Calculations on Al2 As1 B2 N3 (R3m) with DFT-r2SCAN yield a density of states within about 0.2 eV of the Fermi energy of 0.062 states/eV per atom.

Calculations on Cu1 Ru1 Sr2 Zn6 (C2/m) (+1% biaxial strain in the (001) plane) with DFT-HSE06 yield a density of states within about 0.2 eV of the Fermi energy of 0.313 states/eV per atom, an elastic strain energy of 0.717 meV/atom and a mean biaxial stress (tension positive) of 0.557 GPa.

With DFT-PBEsol, we obtain for Ir1 Lu3 O1 (R-3c) (on the lattice of Sc3IrO) a density of states within about 0.2 eV of the Fermi energy of 0.704 states/eV per atom.

With SCAN, we obtain for VMo2 (P-3m1) a density of states within about 0.2 eV of the Fermi energy of 0.539 states/eV per atom, an avg. Fermi velocity v_F of 6.388 10⁵ m/s and an energy relative to the I4/mmm phase of 12.16 meV/atom.

Calculations on As1 B1 Hf1 Ti1 (P6_3mc) (on the lattice of HfTiAsP) with OFR2 yield a density of states within about 0.2 eV of the Fermi energy of 0.386 states/eV per atom.

Measurements on Co1 Pd3 (phase not stated) find an ordered moment of 2 μB (for Co, neutron diffraction). With DFT-PBEsol, we obtain for Co1 Pd3 (Cmmm) a density of states within about 0.2 eV of the Fermi energy of 1.378 states/eV per atom, an avg. Fermi velocity v_F of 2.582 10⁵ m/s, a spin polarization near the Fermi level of -66.95 %, a maximum local spin moment of 2.050 μB and an element-resolved orbital moment for the most magnetic element of 0.129 μB.

With optPBE-vdW, we obtain for Pt4Cu3 (I4/mmm) (on the lattice of Au4Cu3) a density of states within about 0.2 eV of the Fermi energy of 1.337 states/eV per atom.

With optB86b-vdW, we obtain for NiAl2B2 (P4/mbm) a density of states within about 0.2 eV of the Fermi energy of 0.305 states/eV per atom.

Calculations on Ge2 Pd3 Pt1 (P-6m2) with PBEsol+SOC yield a density of states within about 0.2 eV of the Fermi energy of 0.501 states/eV per atom.

Calculations on Ga1 Pt3 Y4 (Pmm2) (+2% biaxial strain in the (001) plane) with DFT-r2SCAN yield a density of states within about 0.2 eV of the Fermi energy of 0.613 states/eV per atom, an elastic strain energy of 6.656 meV/atom and a mean biaxial stress (tension positive) of 2.344 GPa.

Calculations on Cu3 Mg5 (Cmmm) with DFT-r2SCAN yield a density of states within about 0.2 eV of the Fermi energy of 0.294 states/eV per atom.

With DFT-HSE06, we obtain for rock-salt americium monophosphide a density of states within about 0.2 eV of the Fermi energy of 0.789 states/eV per atom, a spin polarization near the Fermi level of 96.98 % and a maximum local spin moment of 6.067 μB.

With DFT-r2SCAN, we obtain for Cd2GeSiP4 (I-4) (on the lattice of Pb2GeSiP4) a density of states within about 0.2 eV of the Fermi energy of 0.071 states/eV per atom.

With optPBE-vdW, we obtain for Pt3 Rh5 (I-4m2) a density of states within about 0.2 eV of the Fermi energy of 1.669 states/eV per atom.

Calculations on Ta3Ir2PdGaAlIn (Pm) with DFT (LDA) yield a density of states within about 0.2 eV of the Fermi energy of 0.462 states/eV per atom.

With DFT-r2SCAN, we obtain for Rh5Ge (C2/m) (at 9 GPa) a density of states within about 0.2 eV of the Fermi energy of 1.059 states/eV per atom.

With GAM, we obtain for In3 Mg2 (R-3m) (-3% biaxial strain in the (11-20) plane) a density of states within about 0.2 eV of the Fermi energy of 0.384 states/eV per atom.

With DFT (LDA), we obtain for CrMnAs2 (Pmn21) (+1% biaxial strain in the (100) plane) a density of states within about 0.2 eV of the Fermi energy of 0.623 states/eV per atom, a spin polarization near the Fermi level of -4.15 % and a maximum local spin moment of 1.929 μB.

With DFT-r2SCAN, we obtain for C1 Ge1 Si3 (C2/m) a density of states within about 0.2 eV of the Fermi energy of 0.076 states/eV per atom.

With r²SCAN+D4, we obtain for rock-salt cadmium monoxide (+1.6% biaxial strain in the (001) plane, other dimensions held) a density of states within about 0.2 eV of the Fermi energy of 0.071 states/eV per atom.

With v2-sregTM, we obtain for In2AlAs3 (P-3m1) (remark: doubtful) a density of states within about 0.2 eV of the Fermi energy of 0.460 states/eV per atom.

With DFT-PBEsol, we obtain for La2Ni2In (P4/mbm) (+1.2% biaxial strain in the (100) plane) a density of states within about 0.2 eV of the Fermi energy of 0.685 states/eV per atom, an elastic strain energy of 1.831 meV/atom and a mean biaxial stress (tension positive) of 1.094 GPa.

Calculations on Al4 Ru1 Ti3 (P4/mmm) with DFT-HSE06 yield a density of states within about 0.2 eV of the Fermi energy of 0.438 states/eV per atom, a G_Hill of 74.93 GPa, a Young's modulus (Voigt–Reuss–Hill average) of 190.9 GPa, a C11 of 223.9 GPa, a C12 of 97.35 GPa and a C13 of 116.6 GPa.

With DFT-PBEsol, we obtain for Au1 Hf1 Ni2 Zr1 (Cmmm) (+2% biaxial strain in the (001) plane) (remark: doubtful) a density of states within about 0.2 eV of the Fermi energy of 0.592 states/eV per atom.